DFT results

We ran rev-vdW-DF2 on atomic Cl adlayer on Si-terminated Mo5Si3(110) (slab area 1.01 × 10⁻¹⁴ cm² per cell) (remark: not checked against measurements; the surface itself rearranges) and found that its average formation energy per adsorbate at a coverage of 14.9 nm⁻², relative to gas-phase Cl2 is -1.10 eV.

We ran r²SCAN+rVV10//rev-vdW-DF2 on an adlayer of atomic Br on N/Ti-terminated TiN(100) (1.07 nm² cell) (remark: not checked against measurements) and found that its average formation energy per adsorbate at a coverage of 0.9 nm⁻², relative to gas-phase Br2 is -2.60 eV, its average formation energy per adsorbate at a coverage of 1.9 nm⁻², relative to gas-phase Br2 is -2.49 eV, its average formation energy per adsorbate at a coverage of 2.8 nm⁻², relative to gas-phase Br2 is -2.41 eV, its average formation energy per adsorbate at a coverage of 3.7 nm⁻², relative to gas-phase Br2 is -2.35 eV, its average formation energy per adsorbate at a coverage of 5.6 nm⁻², relative to gas-phase Br2 is -2.23 eV and its average formation energy per adsorbate at a coverage of 6.5 nm⁻², relative to gas-phase Br2 is -2.13 eV.

When SiH3 on Si-terminated t-MoSi2(112) (slab area 1.24 × 10⁻¹⁴ cm² per cell) is calculated with rev-vdW-DF2 (remark: not checked against measurements; the surface itself rearranges), the average formation energy per adsorbed species at 8.1 per square nanometre, relative to SiH4 and H2 in the gas phase is -0.33 eV.

We ran r²SCAN+rVV10//rev-vdW-DF2 on an adlayer of chlorine atoms on the Ni/Si-terminated NiSi(010) slab (bulk lattice parameters b < a < c) (slab area 1.16 × 10⁻¹⁴ cm² per cell) (remark: not checked against measurements) and found that its average formation energy per adsorbate at a coverage of 0.9 nm⁻², relative to gas-phase Cl2 is -2.46 eV, its average formation energy per adsorbate at a coverage of 3.5 nm⁻², relative to gas-phase Cl2 is -2.46 eV, its average formation energy per adsorbate at a coverage of 5.2 nm⁻², relative to gas-phase Cl2 is -2.41 eV, its average formation energy per adsorbate at a coverage of 6.9 nm⁻², relative to gas-phase Cl2 is -2.25 eV, its average formation energy per adsorbate at a coverage of 8.7 nm⁻², relative to gas-phase Cl2 is -2.10 eV and its average formation energy per adsorbate at a coverage of 10.4 nm⁻², relative to gas-phase Cl2 is -1.90 eV.

We ran r²SCAN+rVV10//rev-vdW-DF2 on an adlayer of CuCp on Cu(111) (slab area 0.9 × 10⁻¹⁴ cm² per cell) (remark: not checked against measurements) and found that its mean formation energy per adsorbate at 1.1 per nm², against Cu(s), CH4(g) and H2(g) is 6.38 eV, its mean formation energy per adsorbate at 3.3 per nm², against Cu(s), CH4(g) and H2(g) is 6.24 eV and its mean formation energy per adsorbate at 4.4 per nm², against Cu(s), CH4(g) and H2(g) is 6.45 eV.

When C2H5 on γ-phase TiAl(110) with Al termination (slab area 1.37 × 10⁻¹⁴ cm² per cell) is calculated with rev-vdW-DF2 (remark: not checked against measurements), the average formation energy per adsorbed species at 0.7 per square nanometre, relative to CH4 and H2 in the gas phase is 1.26 eV.

When an adlayer of dmap on Al/Ni-terminated NiAl(110) (1.64 nm² cell, dmap: 1-dimethylamino-2-propoxide) is calculated with r²SCAN+rVV10//rev-vdW-DF2 (remark: not checked against measurements), the average formation energy per adsorbate at a coverage of 0.6 nm⁻², relative to gas-phase CH4, H2O, NH3 and H2 is 3.32 eV, the average formation energy per adsorbate at a coverage of 1.2 nm⁻², relative to gas-phase CH4, H2O, NH3 and H2 is 3.47 eV, the average formation energy per adsorbate at a coverage of 1.8 nm⁻², relative to gas-phase CH4, H2O, NH3 and H2 is 3.60 eV, the average formation energy per adsorbate at a coverage of 2.4 nm⁻², relative to gas-phase CH4, H2O, NH3 and H2 is 3.81 eV, the average formation energy per adsorbate at a coverage of 3.0 nm⁻², relative to gas-phase CH4, H2O, NH3 and H2 is 4.00 eV and the average formation energy per adsorbate at a coverage of 4.3 nm⁻², relative to gas-phase CH4, H2O, NH3 and H2 is 4.25 eV.

We ran r²SCAN+rVV10//rev-vdW-DF2 on an adlayer of acac on Si-terminated CoSi2(111) (1.12 nm² cell, acac: acetylacetonate) (remark: not checked against measurements; the surface itself rearranges) and found that its E_f/adsorbate (mean) at 3.6 per nm², gas references CH4, H2O and H2 is 5.12 eV.

We ran rev-vdW-DF2 on an adlayer of CH3C on Si/Ti-terminated Ti5Si3(0001) (1.44 nm² cell) (remark: not checked against measurements; the program warned about an electronic state) and found that its average formation energy per adsorbed species at 0.7 per square nanometre, relative to CH4 and H2 in the gas phase is 0.68 eV, its average formation energy per adsorbed species at 2.8 per square nanometre, relative to CH4 and H2 in the gas phase is 0.94 eV, its average formation energy per adsorbed species at 5.6 per square nanometre, relative to CH4 and H2 in the gas phase is 1.35 eV, its average formation energy per adsorbed species at 6.9 per square nanometre, relative to CH4 and H2 in the gas phase is 1.50 eV, its average formation energy per adsorbed species at 8.3 per square nanometre, relative to CH4 and H2 in the gas phase is 1.64 eV and its average formation energy per adsorbed species at 9.0 per square nanometre, relative to CH4 and H2 in the gas phase is 1.81 eV.

When an atomic C adlayer on N-terminated ε-TaN(10-11) (slab area 1.12 × 10⁻¹⁴ cm² per cell) is calculated with r²SCAN+rVV10//rev-vdW-DF2 (remark: not checked against measurements; the surface itself rearranges), the average formation energy per adsorbed species at 8.9 per square nanometre, relative to CH4 and H2 in the gas phase is 2.98 eV, the average formation energy per adsorbed species at 9.8 per square nanometre, relative to CH4 and H2 in the gas phase is 3.03 eV, the average formation energy per adsorbed species at 10.7 per square nanometre, relative to CH4 and H2 in the gas phase is 3.11 eV and the average formation energy per adsorbed species at 11.6 per square nanometre, relative to CH4 and H2 in the gas phase is 3.27 eV.

When an atomic C overlayer on Ni-terminated δ-Ni2Si(100), with axes b < a < c (slab area 1.05 × 10⁻¹⁴ cm² per cell) is calculated with optB88-vdW//rev-vdW-DF2 (remark: not checked against measurements; the surface itself rearranges; may be far too high, as forms that rebuild the surface were set aside), the average formation energy per adsorbed species at 7.6 per square nanometre, relative to CH4 and H2 in the gas phase is 2.79 eV.

When SiH3 adlayer on Si-terminated Mo3Si(110) (slab area 1.35 × 10⁻¹⁴ cm² per cell) is calculated with RPBE//rev-vdW-DF2 (remark: not checked against measurements; at best metastable in rev-vdW-DF2), the average formation energy per adsorbed species at 8.9 per square nanometre, relative to SiH4 and H2 in the gas phase is 0.39 eV.

We ran r²SCAN+rVV10//rev-vdW-DF2 on the CH/C54-TiSi2(131) adlayer (Si/Ti-terminated substrate, axes a < b < c) (slab area 1.11 × 10⁻¹⁴ cm² per cell) (remark: not checked against measurements; the surface itself rearranges) and found that its average formation energy per adsorbed species at 10.9 per square nanometre, relative to CH4 and H2 in the gas phase is 1.32 eV.

When atomic N adlayer on Al-terminated Al3Ta(110) (slab area 1.4 × 10⁻¹⁴ cm² per cell) is calculated with r²SCAN+rVV10//rev-vdW-DF2 (remark: not checked against measurements; the surface itself rearranges; lies above a mixture of thinner and denser layers in rev-vdW-DF2; may be too high, as it was run without spin), the average formation energy per adsorbate at a coverage of 4.3 nm⁻², relative to gas-phase N2 is -0.93 eV and the average formation energy per adsorbate at a coverage of 6.5 nm⁻², relative to gas-phase N2 is -0.89 eV.

We ran optB88-vdW//rev-vdW-DF2 on an adlayer of CH3CH(CH2)CH3 on Al/Rh-terminated RhAl(110) (1.01 nm² cell) (remark: not checked against measurements) and found that its average formation energy per adsorbed species at 1.0 per square nanometre, relative to CH4 and H2 in the gas phase is 2.26 eV, its average formation energy per adsorbed species at 3.0 per square nanometre, relative to CH4 and H2 in the gas phase is 2.16 eV, its average formation energy per adsorbed species at 4.0 per square nanometre, relative to CH4 and H2 in the gas phase is 2.13 eV, its average formation energy per adsorbed species at 4.9 per square nanometre, relative to CH4 and H2 in the gas phase is 2.44 eV and its average formation energy per adsorbed species at 5.9 per square nanometre, relative to CH4 and H2 in the gas phase is 2.98 eV.

We ran r²SCAN+rVV10//rev-vdW-DF2 on an adlayer of NbCp on Si-terminated NbSi2(10-12) (slab area 2.05 × 10⁻¹⁴ cm² per cell) (remark: not checked against measurements) and found that its mean formation energy per adsorbate at 0.5 per nm², against Nb(s), CH4(g) and H2(g) is 3.70 eV, its mean formation energy per adsorbate at 1.0 per nm², against Nb(s), CH4(g) and H2(g) is 3.69 eV, its mean formation energy per adsorbate at 1.5 per nm², against Nb(s), CH4(g) and H2(g) is 3.84 eV and its mean formation energy per adsorbate at 3.9 per nm², against Nb(s), CH4(g) and H2(g) is 4.64 eV.

When Si-terminated HfSi(210) (lattice parameters b < c < a) covered with atomic hydrogen (slab area 1.07 × 10⁻¹⁴ cm² per cell) is calculated with rev-vdW-DF2 (remark: not checked against measurements; the surface itself rearranges; at best metastable in rev-vdW-DF2), the average formation energy per adsorbate at a coverage of 23.4 nm⁻², relative to gas-phase H2 is -0.03 eV.

When an adlayer of Cp on Hf/N-terminated HfN(100) (1.03 nm² cell) is calculated with r²SCAN+rVV10//rev-vdW-DF2 (remark: not checked against measurements; the program warned about an electronic state), the average formation energy per adsorbed species at 2.9 per square nanometre, relative to CH4 and H2 in the gas phase is 4.70 eV and the average formation energy per adsorbed species at 3.9 per square nanometre, relative to CH4 and H2 in the gas phase is 4.88 eV.

We ran optB88-vdW//rev-vdW-DF2 on CH3O on Ir(211) (slab area 1.09 × 10⁻¹⁴ cm² per cell) and found that its E_f/adsorbate (mean) at 9.1 per nm², gas references CH4, H2O and H2 is 0.89 eV and its E_f/adsorbate (mean) at 11.0 per nm², gas references CH4, H2O and H2 is 1.24 eV.

We ran rev-vdW-DF2 on OH on Pt(111) (slab area 1.29 × 10⁻¹⁴ cm² per cell) (remark: at best metastable in rev-vdW-DF2; lies above a mixture of thinner and denser layers in rev-vdW-DF2) and found that its average formation energy per adsorbed species at 4.7 per square nanometre, relative to H2O and H2 in the gas phase is 0.49 eV.

We ran RPBE//rev-vdW-DF2 on an adlayer of CN on Al-terminated Al3Ti(110) (1.4 nm² cell) (remark: not checked against measurements) and found that its E_f/adsorbate (mean) at 0.7 per nm², gas references CH4, NH3 and H2 is 2.72 eV.

We ran rev-vdW-DF2 on an adlayer of atomic F on Si-terminated MnP-type RhSi(011) (axes b < a < c) (1.58 nm² cell) (remark: not checked against measurements; the surface itself rearranges; lies above a mixture of thinner and denser layers in rev-vdW-DF2) and found that its average formation energy per adsorbate at a coverage of 7.6 nm⁻², relative to gas-phase F2 is -3.77 eV.

When atomic I adlayer on Si-terminated NiSi2(111) (slab area 1.15 × 10⁻¹⁴ cm² per cell) is calculated with rev-vdW-DF2 (remark: not checked against measurements), the average formation energy per adsorbate at a coverage of 6.1 nm⁻², relative to gas-phase I2 is -1.19 eV, the average formation energy per adsorbate at a coverage of 6.9 nm⁻², relative to gas-phase I2 is -1.14 eV and the average formation energy per adsorbate at a coverage of 7.8 nm⁻², relative to gas-phase I2 is -1.12 eV.

We ran r²SCAN+rVV10//rev-vdW-DF2 on an adlayer of atomic F on Mo/N-terminated β-Mo2N(001) (1.08 nm² cell) (remark: not checked against measurements; lies above a mixture of thinner and denser layers in rev-vdW-DF2) and found that its average formation energy per adsorbate at a coverage of 7.4 nm⁻², relative to gas-phase F2 is -4.22 eV.

When an adlayer of NH on Mo(111) (1.2 nm² cell) is calculated with r²SCAN+rVV10//rev-vdW-DF2 (remark: the surface itself rearranges; at best metastable in rev-vdW-DF2), the average formation energy per adsorbed species at 15.0 per square nanometre, relative to NH3 and H2 in the gas phase is -0.43 eV.

We ran r²SCAN+rVV10//rev-vdW-DF2 on NH2 on Ru(10-15) (slab area 1.35 × 10⁻¹⁴ cm² per cell) and found that its average formation energy per adsorbed species at 0.7 per square nanometre, relative to NH3 and H2 in the gas phase is -1.37 eV, its average formation energy per adsorbed species at 3.0 per square nanometre, relative to NH3 and H2 in the gas phase is -1.33 eV, its average formation energy per adsorbed species at 5.9 per square nanometre, relative to NH3 and H2 in the gas phase is -1.05 eV, its average formation energy per adsorbed species at 8.9 per square nanometre, relative to NH3 and H2 in the gas phase is -0.83 eV, its average formation energy per adsorbed species at 10.3 per square nanometre, relative to NH3 and H2 in the gas phase is -0.70 eV and its average formation energy per adsorbed species at 11.8 per square nanometre, relative to NH3 and H2 in the gas phase is -0.55 eV.

When an adlayer of atomic Si on Si-terminated TaSi2(10-12) (1.53 nm² cell) is calculated with RPBE//rev-vdW-DF2 (remark: not checked against measurements), the average formation energy per adsorbed species at 0.7 per square nanometre, relative to SiH4 and H2 in the gas phase is -0.15 eV, the average formation energy per adsorbed species at 3.9 per square nanometre, relative to SiH4 and H2 in the gas phase is -0.22 eV, the average formation energy per adsorbed species at 5.9 per square nanometre, relative to SiH4 and H2 in the gas phase is -0.14 eV, the average formation energy per adsorbed species at 7.9 per square nanometre, relative to SiH4 and H2 in the gas phase is -0.09 eV and the average formation energy per adsorbed species at 13.8 per square nanometre, relative to SiH4 and H2 in the gas phase is 0.10 eV.

When a layer of NH adsorbed on the scandium/silicon-terminated (010) facet of ScSi (indexed with c < a < b) (slab area 1.16 × 10⁻¹⁴ cm² per cell) is calculated with RPBE//rev-vdW-DF2 (remark: not checked against measurements; the surface itself rearranges; lies above a mixture of thinner and denser layers in rev-vdW-DF2), the average formation energy per adsorbed species at 5.2 per square nanometre, relative to NH3 and H2 in the gas phase is -0.13 eV.

When an adlayer of CH3O on Rh(211) (1.07 nm² cell) is calculated with RPBE//rev-vdW-DF2, the E_f/adsorbate (mean) at 0.9 per nm², gas references CH4, H2O and H2 is 1.11 eV, the E_f/adsorbate (mean) at 3.7 per nm², gas references CH4, H2O and H2 is 1.28 eV, the E_f/adsorbate (mean) at 5.6 per nm², gas references CH4, H2O and H2 is 1.52 eV, the E_f/adsorbate (mean) at 7.5 per nm², gas references CH4, H2O and H2 is 1.72 eV, the E_f/adsorbate (mean) at 8.4 per nm², gas references CH4, H2O and H2 is 1.81 eV and the E_f/adsorbate (mean) at 9.4 per nm², gas references CH4, H2O and H2 is 1.97 eV.

When an adlayer of acac on Ru/Si-terminated CsCl-type RuSi(110) (1.7 nm² cell, acac: acetylacetonate) is calculated with r²SCAN+rVV10//rev-vdW-DF2 (remark: not checked against measurements; the surface itself rearranges; a forced packing, past saturation), the E_f/adsorbate (mean) at 4.7 per nm², gas references CH4, H2O and H2 is 6.16 eV.

We ran optB88-vdW//rev-vdW-DF2 on acac adlayer/CoAl(110) (Al/Co termination) (0.91 nm² cell, acac: acetylacetonate) (remark: not checked against measurements; the program warned about an electronic state) and found that its E_f/adsorbate (mean) at 2.2 per nm², gas references CH4, H2O and H2 is 3.33 eV.

When a CH3O adsorbate layer on Si-terminated PtSi(011), indexed with b < a < c (slab area 1.58 × 10⁻¹⁴ cm² per cell) is calculated with r²SCAN+rVV10//rev-vdW-DF2 (remark: not checked against measurements; the surface itself rearranges; may be far too high, as forms that rebuild the surface were set aside), the E_f/adsorbate (mean) at 7.6 per nm², gas references CH4, H2O and H2 is -0.11 eV, the E_f/adsorbate (mean) at 10.1 per nm², gas references CH4, H2O and H2 is 0.29 eV and the E_f/adsorbate (mean) at 10.8 per nm², gas references CH4, H2O and H2 is 0.46 eV.